Calculated properties

With GGA-PBEsol, we obtain for SnZn2SiN4 (I-4) a static dielectric constant of 11.3.